Relaxed structures from a DFT study of interstitial O near the interface of amorphous SiO2 on amorphous InGaZnO4 (model 2)

They can include metastable forms and reference structures, such as a clean host or a free molecule. Learned potentials proposed many of the starting structures, and made any amorphous part.

A periodic cell (Ga20In20O151Si35Zn20, charge +1, net moment 1 μB), relaxed in HSE06:
246
Lattice="11 0 0 0 11 0 0 0 26.7144" pbc="T T T"
O 6.9 1.393 0.134
In 8.308 5.683 0.055
In 10.96 9.031 0.101
Zn 8.952 1.131 0.223
O 3.465 9.067 0.166
O 7.174 3.891 0.541
Zn 10.646 3.494 0.632
O 6.689 6.872 0.738
Zn 5.792 0.091 0.904
O 6.732 9.431 0.932
O 9.692 10.544 1.029
Zn 2.631 7.568 1.236
Ga 2.475 10.544 1.156
O 9.736 7.838 1.348
Zn 2.286 2.575 1.725
O 3.949 6.277 1.734
O 4.165 0.056 1.822
O 9.442 2.378 1.78
O 1.406 9.185 1.851
O 0.924 4.055 2.043
O 9.02 5.319 2.07
In 8.451 9.213 2.245
O 1.579 0.878 2.266
Zn 10.695 6.528 2.333
Zn 10.496 0.749 2.46
In 7.858 3.443 2.596
In 5.723 6.658 2.597
O 1.474 6.835 2.949
O 3.447 3.346 2.998
In 2.833 5.279 3.212
O 6.559 2.03 3.388
O 7.457 7.643 3.462
Ga 4.502 10.281 3.482
O 8.851 10.79 3.574
O 6.742 5.078 3.655
Ga 1.593 8.58 3.667
In 0.053 3.594 3.845
Ga 8.489 5.987 3.819
O 3.485 8.784 3.772
O 6.296 10.165 3.771
Zn 4.758 2.42 4.014
O 10.972 1.609 4.303
Ga 7.291 0.641 4.355
Zn 1.836 0.855 4.358
O 9.134 4.065 4.406
O 4.432 6.271 4.432
O 10.064 6.713 4.42
O 3.868 0.632 4.575
O 0.862 10 4.654
O 1.51 4.664 5.083
Zn 6.918 8.681 5.131
Zn 10.012 10.894 5.171
Ga 5.726 5.156 5.337
Ga 3.709 7.728 5.468
O 8.598 1.403 5.602
O 4.559 3.657 5.606
O 1.776 7.786 5.567
O 5.061 9.009 5.987
Ga 2.747 3.651 6.123
In 0.236 6.35 6.132
O 6.64 6.742 6.133
O 8.386 9.592 6.112
O 6.339 0.953 6.22
O 2.217 1.874 6.175
In 9.048 3.351 6.441
O 7.044 4.242 6.416
In 4.41 0.006 6.519
Ga 1.097 9.495 6.502
O 10.959 10.989 6.934
O 3.965 6.698 7.036
O 9.538 5.369 7.103
Zn 6.182 2.719 7.291
Ga 7.729 5.83 7.331
O 2.711 9.913 7.258
Zn 7.907 0.374 7.385
Ga 0.843 1.521 7.402
O 10.849 3.059 7.46
Zn 5.557 7.736 7.521
O 10.883 8.338 7.472
Ga 9.067 8.832 7.623
O 2.809 4.131 7.884
O 8.08 2.266 8.106
O 1.07 6.104 8.188
Ga 2.969 5.972 8.368
O 8.182 7.416 8.366
O 4.463 0.64 8.527
Zn 0.075 4.504 8.762
O 8.388 10.114 8.813
Zn 3.343 2.536 8.867
O 1.67 1.473 9.049
O 5.419 3.075 9.013
O 5.428 8.79 9.043
O 7.197 5.25 9.063
In 3.542 9.727 9.168
Ga 0.668 7.824 9.252
O 2.578 7.759 9.543
Ga 8.632 2.692 9.811
O 4.186 5.778 9.795
Ga 8.711 6.175 9.827
Ga 5.664 4.664 9.929
O 0.511 9.58 10.064
Zn 9.829 10.559 10.078
O 9.988 1.5 10.158
O 9.493 4.383 10.153
O 10.309 7.088 10.222
In 5.282 1.361 10.417
In 6.996 8.927 10.353
Ga 0.719 1.986 10.518
O 3.699 2.657 10.838
O 1.051 3.818 10.809
O 3.491 10.608 11.03
O 7.37 2.151 11.075
Ga 3.711 7.091 11.131
O 7.88 7.113 11.194
O 6.094 10.654 11.286
O 8.703 9.72 11.539
Ga 2.743 3.926 11.666
O 5.935 4.758 11.751
O 5.326 7.889 11.84
In 1.582 10.13 11.753
Zn 10.584 4.659 11.947
O 0.951 1.127 12.106
O 3.016 5.693 12.227
In 9.653 7.943 12.266
O 2.736 8.286 12.266
In 7.621 0.396 12.445
Zn 6.953 3.395 12.658
In 4.399 9.661 12.733
O 10.808 6.321 12.811
In 6.698 6.42 12.797
Zn 1.472 7.096 13.197
O 0.333 9.059 13.303
O 2.584 3.462 13.434
O 6.226 1.831 13.463
O 8.109 4.727 13.532
O 10.357 3.447 13.62
O 8.176 7.581 13.844
O 2.454 10.498 13.784
O 8.979 0.672 13.851
In 0.986 2.112 13.918
O 5.612 10.484 14.147
In 3.47 5.12 14.267
O 5.278 6.271 14.41
Si 1.155 9.87 14.486
Si 9.185 4.076 14.586
Si 5.644 0.991 14.732
O 0.182 0.087 14.978
O 2.192 6.55 15.073
O 4.202 1.576 15.18
Si 9.541 10.968 15.154
O 8.3 3.01 15.425
Si 8.193 8.099 15.38
O 9.029 9.466 15.359
O 1.714 2.463 15.748
Si 5.321 7.268 15.727
O 4.045 8.261 15.667
O 9.868 4.982 15.759
O 6.626 8.174 15.804
O 1.464 8.949 15.762
O 6.619 1.121 16.027
Si 3.245 2.449 16.12
O 3.925 4.032 16.126
Si 2.534 7.795 16.077
O 9.207 0.79 16.491
Si 7.991 1.842 16.494
O 8.865 7.186 16.505
O 5.138 6.24 16.96
Si 9.411 5.797 17.088
Si 4.676 4.772 17.43
O 2.519 7.515 17.649
O 3.349 2.028 17.661
O 5.925 3.903 17.871
O 8.259 5.034 17.925
O 7.954 2.405 18.001
O 10.584 6.11 18.152
O 0.953 0.865 18.304
Si 7.401 3.815 18.531
O 3.645 4.876 18.639
O 10.324 9.77 18.638
Si 2.211 1.807 18.774
O 8.976 9.505 19.082
Si 2.533 7.904 19.221
O 1.544 3.18 19.282
Si 10.984 0.113 19.361
O 2.929 9.442 19.477
Si 10.856 6.467 19.714
O 1.101 7.482 19.81
O 3.058 1.058 19.936
O 3.632 7.059 20.029
O 9.836 0.998 20.081
O 7.362 3.842 20.142
Si 3.808 5.472 20.146
O 9.637 7.273 20.426
O 0.158 5.072 20.497
Si 2.579 10.632 20.52
Si 9.043 8.762 20.581
O 0.974 10.686 20.583
Si 1.329 3.964 20.675
O 5.277 5.256 20.692
O 2.697 4.747 21.057
O 7.537 8.791 21.171
Si 6.48 4.448 21.363
Si 9.381 0.442 21.545
O 9.806 9.836 21.563
O 7.766 0.396 21.73
O 1.052 2.824 21.786
O 3.162 10.474 21.991
O 7.311 5.486 22.244
O 5.829 3.267 22.256
Si 7.198 9.954 22.274
O 5.617 9.886 22.443
O 10.068 1.353 22.69
Si 0.405 2.169 23.104
Si 4.34 10.628 23.061
O 4.791 1.135 23.398
O 9.567 5.037 23.395
O 8.758 7.434 23.393
Si 8.207 5.909 23.512
Si 5.25 2.656 23.612
O 7.903 9.807 23.735
O 1.301 1.174 24.042
O 0.261 3.371 24.161
O 3.906 3.398 24.193
O 0.925 5.89 24.315
Si 8.854 8.681 24.416
O 3.821 9.936 24.416
Si 10.706 4.832 24.485
O 6.4 2.819 24.756
O 3.142 7.358 24.828
O 7.483 5.652 24.904
O 10.299 9.141 24.884
Si 2.01 6.351 25.418
Si 3.932 8.665 25.393
O 5.514 8.315 25.481
Si 1.137 1.277 25.66
Si 3.419 3.525 25.723
O 8.114 8.208 25.806
O 10.155 4.857 26.034
O 2.751 4.97 25.967
O 10.722 1.818 26.219
O 2.301 2.391 26.247
O 1.483 10.847 26.326
Si 6.3 2.858 26.373
Si 6.691 8.22 26.549
O 1.254 7.125 26.618
O 4.698 3.126 26.678

A periodic cell (Ga20In20O150Si35Zn20), relaxed in r2SCAN:
245
Lattice="11 0 0 0 11 0 0 0 26.7144" pbc="T T T"
O 6.989 1.389 0.136
In 8.384 5.734 0.095
In 0.013 8.986 0.091
O 3.518 9.037 0.116
Zn 9.018 1.109 0.233
O 7.244 3.895 0.515
Zn 10.706 3.475 0.612
O 6.706 6.869 0.752
O 6.788 9.443 0.936
Zn 5.899 0.14 1.005
O 9.749 10.504 0.998
Ga 2.546 10.501 1.091
Zn 2.678 7.54 1.228
O 9.746 7.777 1.319
Zn 2.328 2.534 1.721
O 3.965 6.221 1.693
O 4.225 0.013 1.797
O 9.519 2.371 1.781
O 1.46 9.144 1.804
O 0.994 4.053 2.011
O 1.618 0.823 2.146
O 9.061 5.293 2.095
In 8.498 9.2 2.281
Zn 10.556 0.706 2.446
Zn 10.709 6.507 2.362
In 7.883 3.408 2.585
In 5.72 6.647 2.607
O 3.521 3.308 2.948
O 1.489 6.81 2.942
In 2.842 5.228 3.195
O 6.586 1.975 3.354
O 7.469 7.619 3.468
Ga 4.554 10.243 3.475
O 8.929 10.803 3.543
O 6.743 5.045 3.649
Ga 1.624 8.564 3.639
O 3.527 8.735 3.712
In 0.057 3.597 3.808
Ga 8.484 5.955 3.842
O 6.355 10.172 3.766
Zn 4.803 2.383 4.013
O 0.158 1.621 4.241
Zn 1.909 0.808 4.257
Ga 7.35 0.652 4.435
O 9.134 4.044 4.403
O 4.431 6.246 4.422
O 10.067 6.7 4.422
O 3.847 0.615 4.489
O 0.907 9.995 4.609
O 1.536 4.628 5.077
Zn 6.874 8.666 5.125
Zn 10.075 0.087 5.152
Ga 5.721 5.13 5.338
Ga 3.71 7.707 5.461
O 1.782 7.766 5.548
O 4.553 3.633 5.585
O 8.619 1.337 5.65
O 5.018 9.01 5.968
Ga 2.757 3.607 6.137
In 0.237 6.325 6.129
O 6.635 6.724 6.132
O 8.3 9.562 6.1
O 6.163 0.961 6.238
O 2.355 1.79 6.289
In 9.021 3.24 6.418
O 7.027 4.216 6.418
In 4.286 0.079 6.516
Ga 1.079 9.473 6.46
O 10.978 10.968 6.926
O 3.968 6.668 7.034
O 9.538 5.302 7.122
Zn 7.846 0.383 7.291
Zn 6.14 2.679 7.281
Ga 7.721 5.788 7.332
O 2.677 9.883 7.261
Ga 0.88 1.479 7.42
O 10.88 3.018 7.414
O 10.857 8.317 7.443
Zn 5.555 7.748 7.499
Ga 9.037 8.834 7.581
O 2.797 4.113 7.895
O 8.035 2.268 8.135
O 1.054 6.094 8.188
Ga 2.957 5.95 8.364
O 8.189 7.398 8.357
O 4.402 0.632 8.588
Zn 10.984 4.504 8.673
O 8.362 10.126 8.785
Zn 3.322 2.506 8.871
O 5.39 3.071 9.012
O 1.645 1.439 9.099
O 7.177 5.243 9.081
O 5.404 8.753 9.053
Ga 0.648 7.824 9.23
In 3.521 9.725 9.175
O 2.559 7.755 9.542
Ga 8.588 2.713 9.812
O 4.152 5.763 9.812
Ga 8.697 6.185 9.826
Ga 5.636 4.652 9.932
O 0.496 9.588 10.032
Zn 9.826 10.582 10.011
O 9.943 1.516 10.184
O 9.483 4.396 10.151
O 10.312 7.084 10.24
In 7.017 8.963 10.305
In 5.255 1.352 10.434
Ga 0.676 2.007 10.531
O 1.026 3.828 10.839
O 3.67 2.655 10.852
O 7.34 2.184 11.099
Ga 3.682 7.1 11.123
O 3.484 10.616 11.058
O 7.864 7.139 11.186
O 6.093 10.645 11.317
O 8.725 9.758 11.52
Ga 2.723 3.931 11.666
In 1.556 10.14 11.743
O 5.886 4.763 11.767
Zn 10.57 4.697 11.92
O 5.287 7.886 11.86
O 0.908 1.128 12.116
O 2.964 5.708 12.229
In 9.64 7.969 12.256
O 2.694 8.29 12.268
In 7.65 0.433 12.422
Zn 6.922 3.417 12.679
In 6.669 6.444 12.785
In 4.389 9.668 12.754
O 10.759 6.325 12.858
Zn 1.443 7.084 13.167
O 0.296 9.085 13.306
O 2.58 3.451 13.442
O 6.204 1.843 13.475
O 8.076 4.78 13.526
O 10.338 3.507 13.633
O 9.004 0.774 13.836
O 8.136 7.633 13.838
O 2.442 10.502 13.803
In 0.942 2.133 13.912
O 5.583 10.49 14.202
In 3.453 5.129 14.253
O 5.256 6.281 14.427
Si 1.132 9.88 14.49
Si 9.161 4.145 14.587
Si 5.624 1.01 14.751
O 0.17 0.103 14.996
Si 9.526 0.036 15.143
O 2.144 6.542 15.066
O 4.179 1.598 15.208
O 8.935 9.561 15.334
O 8.261 3.079 15.421
Si 8.144 8.167 15.366
Si 5.281 7.28 15.741
O 3.993 8.262 15.69
O 1.659 2.48 15.756
O 9.825 5.055 15.779
O 6.581 8.197 15.821
O 1.411 8.947 15.772
O 6.609 1.165 16.045
Si 3.194 2.468 16.124
O 3.867 4.057 16.14
Si 2.476 7.782 16.075
O 9.211 0.866 16.484
Si 7.981 1.905 16.49
O 8.863 7.293 16.499
O 5.103 6.258 16.987
Si 9.347 5.886 17.094
Si 4.629 4.785 17.439
O 2.438 7.473 17.648
O 3.278 2.054 17.671
O 5.87 3.89 17.866
O 8.145 5.133 17.878
O 7.967 2.479 17.998
O 10.467 6.191 18.221
O 0.884 0.868 18.348
Si 7.359 3.875 18.507
O 3.618 4.88 18.669
Si 2.137 1.84 18.784
O 10.181 9.801 18.76
Si 2.469 7.92 19.206
O 1.467 3.225 19.277
O 8.81 9.611 19.316
Si 10.944 0.116 19.441
O 2.898 9.465 19.392
Si 10.762 6.554 19.781
O 1.034 7.55 19.836
O 3.004 1.099 19.944
O 3.571 7.083 20.03
O 7.334 3.92 20.118
O 9.867 1.062 20.197
Si 3.763 5.496 20.17
O 0.094 5.137 20.53
O 9.563 7.361 20.546
Si 2.589 10.633 20.484
O 0.986 10.654 20.613
Si 1.257 4.01 20.677
O 5.225 5.291 20.758
Si 8.931 8.844 20.82
O 2.635 4.779 21.069
Si 6.46 4.469 21.37
Si 9.391 0.504 21.652
O 9.862 9.906 21.709
O 7.771 0.408 21.786
O 0.994 2.851 21.775
O 3.288 10.419 21.897
O 5.859 3.242 22.232
Si 7.33 9.876 22.248
O 7.314 5.486 22.261
O 5.729 9.707 22.313
O 10.031 1.44 22.803
Si 4.48 10.516 22.962
Si 0.421 2.209 23.136
O 4.985 1.013 23.299
O 9.608 5.044 23.397
O 8.73 7.438 23.37
Si 8.227 5.89 23.529
Si 5.333 2.558 23.58
O 7.918 9.8 23.782
O 1.337 1.176 24.009
O 3.953 3.234 24.16
O 0.357 3.413 24.197
O 0.965 5.927 24.285
O 3.916 9.857 24.316
Si 8.882 8.66 24.435
Si 10.757 4.863 24.493
O 6.475 2.771 24.727
O 3.229 7.307 24.8
O 7.533 5.627 24.931
O 10.353 9.079 24.859
Si 2.08 6.318 25.392
Si 4.009 8.627 25.353
O 5.595 8.297 25.459
Si 1.186 1.231 25.639
Si 3.475 3.45 25.691
O 8.17 8.168 25.831
O 2.803 4.904 25.883
O 10.216 4.876 26.045
O 10.773 1.792 26.198
O 2.362 2.326 26.231
O 1.531 10.777 26.25
Si 6.379 2.848 26.351
O 4.77 3.101 26.645
O 1.325 7.082 26.6
Si 6.736 8.221 26.57

A periodic cell (Ga40In40O301Si70Zn40), relaxed in HSE06:
491
Lattice="11 11 0 -11 11 0 0 0 26.7144" pbc="T T T"
In -2.656 5.686 0.056
In -0.025 9.031 0.064
O -7.481 9.076 0.118
O -4.051 12.387 0.115
O 6.935 12.4 0.126
In -2.675 16.679 0.057
In 0.004 20.034 0.106
O 3.502 9.029 0.156
Zn -1.997 12.136 0.203
Zn 8.992 12.134 0.211
O -3.786 3.895 0.532
O -3.797 14.884 0.528
Zn -0.313 3.494 0.614
Zn -0.306 14.501 0.63
O -4.274 6.869 0.736
O 6.698 6.868 0.726
O -4.211 9.429 0.931
O 6.804 9.438 0.916
Zn -5.133 11.1 0.941
Zn 5.862 11.1 0.944
O -1.266 10.542 0.982
O 9.737 10.547 0.991
Ga -8.461 10.545 1.098
Ga 2.525 10.515 1.117
Zn 2.641 7.542 1.227
Zn 2.689 18.586 1.235
O -1.238 7.84 1.331
O -1.223 18.859 1.367
O -1.523 2.385 1.749
Zn 2.312 2.588 1.725
O 3.968 6.258 1.72
O -1.521 13.382 1.747
Zn 2.32 13.572 1.741
O 3.984 17.275 1.716
O 1.432 9.167 1.812
O -6.777 11.029 1.804
O 4.215 11.016 1.8
O 1.469 20.188 1.816
O 0.958 4.074 2.02
O 0.966 15.073 2.037
O -1.952 5.322 2.061
O -9.376 11.869 2.146
O -1.962 16.326 2.055
O 1.622 11.855 2.16
Zn -0.284 6.534 2.329
In -2.496 9.229 2.265
In 8.501 9.237 2.276
Zn -0.278 17.532 2.339
Zn -0.454 0.754 2.43
Zn -0.456 11.747 2.433
In -3.109 3.427 2.597
In -5.252 6.663 2.598
In 5.733 6.662 2.594
In -3.11 14.425 2.594
O 1.498 6.831 2.94
O 1.505 17.842 2.944
O -7.506 14.35 2.974
O 3.503 14.356 2.974
In 2.865 5.274 3.222
In 2.865 16.28 3.206
O -4.407 13.023 3.389
O 6.594 13.026 3.395
O -3.526 7.644 3.458
O 7.463 7.644 3.453
Ga -6.449 10.278 3.484
Ga 4.549 10.276 3.484
O -2.078 10.814 3.534
O 8.92 10.822 3.543
O -4.241 5.077 3.649
Ga 1.624 8.592 3.639
O -4.247 16.077 3.644
Ga 1.635 19.598 3.642
O -7.471 8.772 3.735
O 3.518 8.775 3.734
In 0.082 3.634 3.837
Ga -2.502 5.982 3.809
O -4.654 10.2 3.782
O 6.346 10.203 3.776
Ga -2.51 16.986 3.802
In 0.086 14.632 3.851
Zn -6.207 13.414 4.02
Zn 4.795 13.416 4.025
O 0.152 1.656 4.222
O 0.146 12.652 4.228
Zn -9.095 11.835 4.261
Zn 1.901 11.83 4.272
O -1.851 4.058 4.381
O 4.445 6.283 4.426
O -0.92 6.698 4.406
Ga -3.647 11.671 4.421
Ga 7.351 11.674 4.431
O -1.855 15.055 4.374
O 4.447 17.279 4.426
O -0.924 17.691 4.404
O -7.151 11.638 4.513
O 3.851 11.638 4.511
O 0.909 10.015 4.619
O 0.916 21.019 4.618
O 1.543 4.663 5.088
Zn -4.122 8.691 5.122
Zn 6.878 8.69 5.12
Zn -0.922 11.108 5.145
Zn 10.084 11.12 5.145
O 1.545 15.668 5.09
Ga -5.265 16.158 5.332
Ga 5.736 16.157 5.335
Ga -7.286 7.732 5.465
Ga 3.71 7.736 5.463
O 1.779 7.792 5.544
O 1.783 18.797 5.547
O -2.39 12.345 5.643
O -6.445 14.681 5.582
O 4.559 14.679 5.589
O 8.615 12.35 5.65
O -5.976 9.024 5.982
O 5.025 9.025 5.976
Ga 2.768 3.643 6.146
In 0.244 6.362 6.114
O -4.365 6.731 6.144
O 6.634 6.729 6.142
O -2.694 9.57 6.109
O 8.301 9.571 6.112
Ga 2.769 14.646 6.144
In 0.246 17.366 6.111
O -4.841 11.974 6.263
O 6.165 11.973 6.259
O -8.657 12.838 6.283
O 2.34 12.84 6.273
In -1.988 3.251 6.395
O -3.956 4.231 6.413
In -1.993 14.248 6.386
O -3.96 15.229 6.409
Ga 1.09 9.502 6.466
In -6.697 11.08 6.529
In 4.308 11.078 6.525
Ga 1.092 20.506 6.467
O -0.005 10.995 6.919
O 10.997 10.999 6.919
O 3.946 6.706 7.04
O 3.949 17.701 7.043
O -1.456 5.321 7.091
O -1.456 16.319 7.083
Ga -3.267 5.799 7.329
O -8.309 9.9 7.275
O 2.693 9.899 7.268
Zn -3.15 11.389 7.286
Zn 7.857 11.39 7.291
Zn -4.842 13.697 7.287
Zn 6.16 13.697 7.286
Ga -3.267 16.797 7.325
Ga 0.881 1.517 7.417
O -0.141 3.035 7.386
O -0.133 8.344 7.445
Ga 0.879 12.516 7.406
O -0.144 14.034 7.375
O -0.132 19.349 7.447
Zn -5.452 7.753 7.502
Zn 5.549 7.753 7.499
Ga -1.955 8.842 7.583
Ga -1.956 19.843 7.584
O 2.812 4.142 7.901
O 2.809 15.14 7.901
O -2.95 13.283 8.129
O 8.05 13.282 8.139
O 1.046 6.111 8.171
O 1.046 17.114 8.168
O -2.789 7.4 8.35
O -2.788 18.396 8.344
Ga 2.952 5.977 8.372
Ga 2.949 16.975 8.374
Zn -0.076 4.544 8.611
O -6.6 11.63 8.602
O 4.402 11.633 8.596
Zn -0.076 15.546 8.594
O -2.63 10.125 8.787
O 8.371 10.123 8.791
Zn -7.68 13.533 8.891
Zn 3.32 13.531 8.886
O -5.6 14.082 9.016
O 5.401 14.085 9.014
O -3.825 5.27 9.073
O -5.582 8.752 9.066
O 5.419 8.758 9.059
O -9.365 12.49 9.097
O 1.635 12.487 9.085
O -3.82 16.264 9.07
Ga 0.644 7.829 9.23
In -7.458 9.714 9.18
In 3.54 9.717 9.174
Ga 0.645 18.837 9.232
O 2.554 7.751 9.546
O 2.552 18.753 9.551
Ga -2.399 2.707 9.819
O 4.163 5.779 9.81
Ga -2.31 6.199 9.829
Ga -2.395 13.713 9.805
O 4.15 16.771 9.822
Ga -2.306 17.201 9.822
Ga -5.357 15.668 9.924
Ga 5.641 15.67 9.926
O 0.494 9.583 10.043
Zn -1.171 10.583 10.02
Zn 9.819 10.585 10.035
O -1.515 4.401 10.137
O -1.508 15.404 10.124
O 0.489 20.588 10.057
O -1.046 1.519 10.202
O -0.697 7.094 10.237
O -1.048 12.519 10.191
O -0.696 18.098 10.234
In -3.969 8.981 10.297
In 7.023 8.981 10.303
In -5.722 12.36 10.412
In 5.283 12.367 10.408
Ga 0.683 13.002 10.542
Ga 0.683 2.004 10.556
O 1.042 3.8 10.915
O -7.295 13.654 10.867
O 3.704 13.652 10.861
O 1.048 14.795 10.909
Ga 3.683 7.085 11.139
O -7.525 10.57 11.062
O 3.469 10.569 11.055
O -3.642 13.176 11.091
O 7.353 13.169 11.106
O -3.145 7.154 11.186
Ga 3.674 18.08 11.15
O -3.14 18.154 11.18
O -4.898 10.656 11.291
O 6.089 10.659 11.292
O -2.279 9.748 11.522
O 8.706 9.752 11.53
Ga 2.741 3.903 11.703
In 1.556 10.11 11.745
Ga 2.746 14.904 11.699
In -9.443 10.122 11.755
O -5.079 15.771 11.752
O 5.924 15.767 11.752
Zn -0.426 4.678 11.934
O -5.728 7.872 11.886
O 5.281 7.878 11.876
Zn -0.417 15.689 11.914
O 0.929 1.115 12.134
O 0.918 12.098 12.114
O 2.996 5.682 12.247
In -1.358 18.968 12.249
In -1.364 7.959 12.254
O 2.689 8.263 12.275
O 2.99 16.677 12.262
O 2.683 19.265 12.282
In -3.352 11.425 12.409
In 7.616 11.414 12.442
In 4.378 9.65 12.745
Zn -4.083 14.403 12.669
Zn 6.923 14.405 12.68
O -0.242 6.323 12.84
In -4.335 6.439 12.779
In -6.624 9.646 12.751
O -0.24 17.327 12.833
In -4.319 17.443 12.775
Zn 1.443 7.063 13.187
Zn 1.443 18.064 13.197
O 0.301 9.059 13.308
O 0.296 20.074 13.309
O 2.62 3.441 13.479
O -4.772 12.817 13.473
O 6.196 12.841 13.491
O 2.617 14.421 13.47
O -0.65 3.457 13.644
O -2.91 4.733 13.553
O -0.665 14.448 13.601
O -2.923 15.73 13.552
O -2.857 7.588 13.841
O -8.561 10.483 13.804
O 2.437 10.48 13.793
O -2.843 18.6 13.835
In 0.979 2.123 13.925
O -2.035 11.673 13.864
O 8.952 11.674 13.875
In 0.959 13.116 13.891
O -5.427 10.47 14.178
O 5.588 10.482 14.162
In 3.485 5.126 14.265
In 3.458 16.097 14.288
O -5.732 6.233 14.429
O 5.295 6.257 14.424
Si 1.136 9.856 14.485
Si 1.132 20.864 14.491
Si -1.827 4.086 14.598
Si -1.826 15.075 14.575
Si -5.363 11.98 14.736
Si 5.617 11.987 14.749
O -10.832 11.082 15.001
O 0.164 11.062 14.998
O 2.185 6.533 15.076
O 2.165 17.517 15.092
Si -1.474 10.957 15.158
Si 9.529 10.967 15.168
O 4.167 12.54 15.225
O -6.796 12.584 15.194
O -2.707 3.017 15.444
Si -2.842 8.095 15.376
O -2.012 9.464 15.372
O 9.021 9.464 15.38
O -2.689 14.004 15.437
Si -2.817 19.101 15.374
O 4.042 8.256 15.635
Si -5.708 7.237 15.734
Si 5.322 7.268 15.724
O -6.981 8.233 15.666
O 1.647 13.444 15.738
O -1.124 15.977 15.744
O 1.702 2.457 15.765
O -1.148 4.993 15.781
O -4.405 8.147 15.823
O 6.621 8.181 15.817
O 1.448 8.93 15.763
O 1.435 19.925 15.761
O -4.386 12.115 16.034
O 6.598 12.128 16.043
O 3.917 4.043 16.136
Si 2.536 7.787 16.057
Si 3.173 13.404 16.134
Si -7.763 13.459 16.118
Si 2.506 18.773 16.076
O 3.872 14.981 16.166
O -2.159 7.201 16.514
O -1.805 11.766 16.505
O 9.189 11.786 16.507
Si -3.011 12.831 16.492
Si 7.976 12.843 16.499
O -2.147 18.174 16.491
O -5.909 6.211 16.97
O 5.13 6.255 16.971
Si -1.613 5.814 17.1
Si -1.578 16.794 17.067
Si 4.686 4.776 17.426
Si 4.641 15.738 17.438
O 2.56 7.513 17.631
O 3.194 12.925 17.663
O -7.655 13.047 17.665
O 2.502 18.503 17.652
O -5.051 14.912 17.837
O -2.767 5.045 17.93
O 5.904 14.886 17.875
O -2.71 16.021 17.923
O -3.043 13.388 18.004
O 7.947 13.409 18.008
O -0.4 17.124 18.123
O -0.457 6.159 18.177
O -10.06 11.894 18.305
O 0.789 11.741 18.412
Si -3.616 3.816 18.529
Si -3.585 14.809 18.514
O -0.677 20.781 18.628
O 3.682 4.862 18.66
O 3.62 15.834 18.655
Si 2.055 12.734 18.783
Si -8.799 12.833 18.77
O 8.972 9.517 19.069
Si 2.589 7.915 19.196
Si 2.526 18.895 19.219
O 1.541 3.214 19.275
O -1.097 9.754 19.266
O 1.429 14.14 19.261
Si -0.019 0.123 19.356
O -8.069 9.433 19.466
O 3 9.45 19.451
Si -0.112 11.03 19.57
Si -0.128 6.535 19.724
Si -0.152 17.468 19.692
O 1.145 7.518 19.771
O 1.092 18.482 19.816
O -7.954 12.067 19.924
O 3.668 7.061 20.02
O 2.932 12.056 19.967
O 3.615 18.034 20.026
O -3.654 3.852 20.138
O 9.831 11.999 20.084
O -3.636 14.84 20.122
Si 3.835 5.475 20.159
Si 3.779 16.445 20.154
O -1.045 12.122 20.338
O -1.376 18.273 20.391
O 0.173 5.133 20.499
O -1.283 7.417 20.46
Si -8.417 10.633 20.503
Si 2.584 10.59 20.532
O 0.122 16.072 20.477
Si -1.687 8.98 20.611
O 0.988 10.503 20.648
O -10.021 10.684 20.568
Si -1.954 19.763 20.563
Si 1.326 4.001 20.669
Si 1.272 14.943 20.654
O 5.239 16.232 20.727
O -5.705 16.268 20.73
O -3.279 9.051 20.957
O 2.648 15.717 21.034
O 2.704 4.767 21.06
O 7.549 8.78 21.167
Si -4.491 15.439 21.36
Si 6.471 15.44 21.369
O 9.819 9.828 21.545
Si 9.391 11.434 21.549
O 1.032 2.85 21.762
O -1.166 9.981 21.834
O 7.779 11.378 21.752
Si -1.591 11.59 21.777
O 1.009 13.831 21.792
O -3.211 11.545 21.858
O -7.814 10.473 21.963
O 3.226 10.453 21.976
O -3.691 5.479 22.24
Si -3.742 10.026 22.201
O -5.135 14.251 22.239
O -3.622 16.453 22.229
O -5.335 9.895 22.272
Si 7.229 9.927 22.293
O 5.853 14.237 22.251
O 5.653 9.851 22.481
O -0.918 1.348 22.685
O -0.96 12.517 22.931
Si -6.59 10.603 22.988
Si 0.414 2.18 23.089
Si 4.374 10.609 23.074
Si 0.464 13.254 23.187
O -2.263 7.448 23.345
O -1.402 5.07 23.369
O -6.14 12.103 23.356
O 4.83 12.115 23.406
O -1.378 15.976 23.412
O -2.18 18.384 23.389
Si -2.779 5.915 23.498
Si -2.737 16.86 23.511
Si -5.702 13.626 23.595
Si 5.281 13.639 23.617
O -3.157 9.777 23.704
O 7.957 9.761 23.735
O -9.671 12.188 24.004
O 1.374 12.206 24.038
O 0.261 3.379 24.14
O -7.052 14.361 24.165
O 3.937 14.385 24.183
O 0.473 14.475 24.226
O 0.968 5.884 24.281
O -7.075 9.89 24.339
O 0.931 16.998 24.309
Si -2.154 8.687 24.38
O 3.834 9.92 24.416
Si -2.092 19.631 24.417
Si -0.269 4.848 24.466
Si -0.227 15.883 24.512
O -4.556 13.798 24.738
O 6.437 13.813 24.749
O 3.202 7.336 24.803
O -0.704 9.15 24.839
O 3.205 18.35 24.802
O -3.479 5.644 24.896
O -3.479 16.608 24.891
O -0.651 20.098 24.878
Si 2.055 6.339 25.388
Si 3.978 8.645 25.387
Si -6.999 8.653 25.361
Si 2.053 17.378 25.408
O -5.425 8.293 25.473
O 5.569 8.332 25.466
Si 1.177 1.269 25.631
Si 3.458 3.506 25.695
Si 1.198 12.27 25.663
Si 3.448 14.527 25.714
O -2.849 8.198 25.786
O -2.842 19.152 25.798
O 2.795 4.955 25.925
O 2.762 15.969 25.926
O -0.811 4.869 26.014
O -0.799 15.891 26.048
O -0.235 1.817 26.19
O 2.339 2.382 26.205
O -0.222 12.831 26.19
O 2.361 13.377 26.249
O -9.465 10.827 26.257
O 1.528 10.817 26.276
Si -4.66 13.846 26.357
Si 6.336 13.865 26.369
Si 6.736 8.221 26.549
O 1.288 7.118 26.575
Si -4.259 8.218 26.554
O -6.263 14.114 26.649
O 1.316 18.146 26.617
O 4.739 14.157 26.662
